When AgMgSiTe3 [C2/m] is calculated with r2SCAN+rVV10, the density ρ is 5.14 g/cm³ and the atomisation energy per atom is 3.25 eV per atom. When SiC [Cmc21] is calculated with DFT-r2SCAN, the bulk modulus K is 197 GPa. In experiments on SiC (phase not stated), the bulk modulus is 210 GPa (polycrystal, 298 K). When FeNi3 [C2/m] is calculated with DFT-r2SCAN, the magnetic moment is 1.30 μB per atom. In experiments on FeNi3 (Cu3Au type, Pm-3m), the saturation moment per atom is 1.2 μB (ordered, approximate). We ran r2SCAN+U on zinc gallium molybdenum oxide (Zn$_2$GaMo$_3$O$_8$) [P4$_3$2$_1$2] and found that its E$_{form}$ is -1.93 eV per atom. We ran r2SCAN+rVV10 on bismuth gallium sulfide (BiGaS$_3$) [P$\bar{3}$m1] and found that its magnetic moment is 0.00 μB per atom. When rubidium vanadium selenide (Rb$_3$VSe$_4$) [Pnma] is calculated with r2SCAN+rVV10, the density ρ is 3.90 g/cm³, the formation energy with respect to competing phases is -67 meV per atom and the atomisation energy per atom is 3.54 eV per atom. When potassium tantalum sulfide (K$_3$TaS$_4$) [Pnma] is calculated with r2SCAN+rVV10, the magnetic moment is 0.00 μB per atom. When iron chromium molybdenum oxide (Fe$_7$CrMo$_{12}$O$_{48}$) [P1] is calculated with r2SCAN+U, the cell volume per atom is 16.2 Å³ per atom. When C40 tantalum digermanide [P6$_4$22] is calculated with DFT-r2SCAN, the bulk modulus K is 163 GPa. We ran DFT-r2SCAN on Ir6ZnAl5 [P-3m1] and found that its bulk modulus K is 250 GPa. When the (001) surface of CeIr3B [Cm] is calculated with DFT-r2SCAN (remark: on the Ir side of (001), next to Ce and Ir), the r2SCAN final-state (FS) energy of N$_2$ split into neighbouring adsorbates is 1.93 eV. When niobium gallium boride (Nb$_3$Ga$_2$B$_4$) [Immm] is calculated with DFT-r2SCAN, the magnetic moment is 0.00 μB per atom. We ran DFT-r2SCAN on tantalum niobium nitride (Ta$_7$Nb$_{12}$N$_{20}$) [P$\bar{6}$m2] and found that its cell volume per atom is 10.8 Å³ per atom. We ran r2SCAN+U on O$_3$SiV [C2/c] and found that its cell volume per atom is 10.5 Å³ per atom. We ran DFT-r2SCAN on intermetallic KLa$_2$Au$_4$ [I4/mmm] (remark: with spin-orbit coupling) and found that its formation energy with respect to competing phases is 69 meV per atom. When a (041) slab of ClI$_2$La [Cmcm] is calculated with r2SCAN+rVV10, the specific surface energy is 0.12 J/m². We ran r2SCAN+rVV10 on SnBi [P63/mmc] and found that its magnetic moment is 0.00 μB per atom. We ran derived from a search for surface states (r2SCAN) on Be$_2$GeP$_4$Si [I$\bar{4}$] (remark: may differ on a face or cut of like energy) and found that its fraction of the bulk semilocal band gap retained at the surface is 70 %. We ran DFT-r2SCAN on AsMg$_3$N [Ibca] and found that its density ρ is 3.04 g/cm³, its formation energy with respect to competing phases is 242 meV per atom, its atomisation energy per atom is 3.21 eV per atom and its density of states at the Fermi level is 0.02 per eV per atom. When TaSb2 [C2/m] is calculated with DFT-r2SCAN, the magnetic moment is 0.00 μB per atom. When NaGe30MoTe8Se24 [R3m] is calculated with r2SCAN+rVV10 (remark: the magnetic order is undecided), the maximum local moment m$_{max}$ is 2.12 Bohr magnetons, the saturation magnetization is 0.02 T and the min(E$_{non}$-FM) − E$_{FM}$ is 1 meV per magnetic atom. We ran DFT-r2SCAN on intermetallic CoCu$_2$Be$_8$Al [R3m] and found that its magnetic moment is 0.00 μB per atom. When AgAl15O24 [R3] is calculated with DFT-r2SCAN (remark: the magnetic order is undecided), the maximum local moment m$_{max}$ is 0.77 Bohr magnetons, the saturation magnetization is 0.07 T and the min(E$_{non}$-FM) − E$_{FM}$ is 0.0 meV per magnetic atom. We ran DFT-r2SCAN on a (0001) slab of BiCa$_2$O$_6$Sb [R3] (remark: may be polar) and found that its specific surface energy is 0.99 J/m².